Calculated properties

compound  space group  system  experimental value  theory  result
Th7YC2  R-3m  -  -  the learned potential PET-MAD, at its own relaxed structure and not DFT's  V0 (MLIP-relaxed structure) 27.12 A^3/atom; E_f (MLIP energies, MLIP-relaxed geometries) -0.163 eV atom⁻¹; ΔE_MLIP vs. competing phases (all phases MLIP-relaxed) 59 meV per atom
PdMgSi  F-43m  -  -  r²SCAN, from the optical spectrum  conduction-electron plasma energy 7.79 eV
BiBr3  Cmcm  -  -  hybrid DFT (HSE06)  theoretical band gap 2.01 eV
BeAl2S4  I-4  -  -  DFT (r2SCAN)  cell volume per atom 19.1 A^3/atom
AlSrGe  P-6m2  -  -  DFT (r2SCAN)  mass density 4.07 g cm⁻³; cohesion energy 3.64 eV atom⁻¹; electronic DOS g(EF) 0.393 per eV per atom
NaVMoO6  P1  -  -  DFT (r2SCAN)  enthalpy of formation -2.26 eV atom⁻¹
AlRe2B  Cmcm  -  -  DFT (r2SCAN)  TDDFT reflectance at 58.4 nm 36.1 %; TDDFT reflectance at 30.4 nm 0.54 %; inverse absorption coefficient α⁻¹ at 58.4 nm from time-dependent density functional theory 6.4 nm; inverse absorption coefficient α⁻¹ at 30.4 nm from time-dependent density functional theory 41.8 nm
Li5Pd4  P-3m1  -  -  r²SCAN, from the Fermi surface  average plasma frequency 5.15 eV
Si12O23  P1  -  -  DFT (r2SCAN)  minimum interband spacing to the next-higher band over near-edge electron states 0.60 eV; minimum VB1–VB2 splitting over states near the VBM 1.19 eV; absolute CBM offset between spin channels 0.00 eV; magnitude of the exchange splitting of the valence band edge 0.00 eV; max(⟨me*⟩, ⟨mh*⟩) 0.88 m0; heavier-to-lighter carrier mean effective mass ratio 1.16
PbLiAs  P63mc  -  -  DFT (r2SCAN)  total magnetic moment per atom 0.00 μB per atom
Nb3Ti  Cmcm  -  -  DFT (PBEsol)  logarithmic average phonon frequency ω_log 14.9 meV; λL (clean limit) 51 nm; superconducting coherence length in the clean limit 14 nm; relative width of the superconducting gap distribution on the Fermi surface 17 %; λep⟨(ħω)²⟩ 363 meV²
AlMgLiO3  C2/m  -  -  a calculation of effective masses (r²SCAN on HSE06's structure, without spin-orbit coupling)  mean hole effective mass mh* 2.29 m0; electron DOS mass 0.45 m0; minimum directional electron effective mass 0.44 m0; largest principal value of the conduction-band effective mass tensor 0.49 m0; vertical energy gap from the conduction band edge to the next band up 2.40 eV; density of states effective mass of holes mdh 8.07 m0
Sn2La3Li3S8  R3m  -  -  DFT (r2SCAN)  cell volume per atom 23.7 A^3/atom
LiRu3Al4  P4/mmm  -  -  DFT (r2SCAN)  electron-phonon resistivity at 300 K 15.5 micro-ohm cm
δ-GaSe  P63mc  -  GaSe (phase not stated): electron mass 0.17 m_e (in the basal plane, direct-gap conduction band minimum)  r²SCAN+rVV10  electron effective mass 0.29 m0
Ga3In6Co2Ba  P6/mmm  -  -  DFT (r2SCAN)  minimum site-exchange energy of two unlike atoms 0.37 eV
PdNa2C2  P-3m1  -  -  DFT (r2SCAN)  ion-clamped dielectric constant 6.54; frequency of the lowest-lying optic mode at the zone centre 91 cm^-1; highest zone-centre phonon wavenumber with the longitudinal-optical (LO) correction 1887 cm^-1; 1/ε∞ − 1/ε_0 0.0587
Ag3CuI3Br  R3m  -  -  r²SCAN+rVV10  pressure coefficient of the mean refractive index 18.59 10⁻³ per GPa; max. stress optical coefficient (SOC) 146.4 per TPa; maximum M2 (longitudinal acoustic mode) 58.77 10⁻¹⁵ s³/kg; maximum n⁷p²/(ρv) for Brillouin scattering 982.7 10⁻⁹ m² s/kg
Cs2LiBiBr6  Fm-3m  -  -  r²SCAN+rVV10  enthalpy of formation -1.56 eV atom⁻¹
chalcopyrite AGS  I-42d  neutral V_Ag, Ag-rich  -  DFT (r2SCAN)  ΔEf 1.03 eV
In2Ba3P4  C2/c  -  -  r²SCAN+rVV10  mass density 4.72 g cm⁻³; energy relative to competing phases -24 meV per atom; cohesion energy 3.93 eV atom⁻¹
CsInTe2  I-4m2  -  CsInTe2 (I4/mcm): band gap 2.16 eV  hybrid DFT (HSE06)  theoretical band gap 1.50 eV
Bi2Ti2S5  P-3m1  -  -  r²SCAN+D4  energy width of the hyperbolic regime 0.03 eV; C* (CIE L*C*h) 4; CIELAB L* 77; a* value -4; b* 2; lowest plasma energy ħω_p over all polarisations 0.98 eV
NbCa3LiN4  Pnna  -  -  r²SCANh  theoretical band gap 3.41 eV